Computed values

DFT (PBEsol) gives GaAs (space group Fm-3m) (on the lattice of InAs) a density of states N(E) averaged over approximately EF ± 0.2 eV of 0.721 states/eV per atom and an average Fermi velocity of 8.317 10⁵ m/s. DFT (PBE) gives Pb2CGe (space group P63mc) (+2.4% uniaxial strain along [1-100]) an average volume per atom of 26.2 Å³ per atom.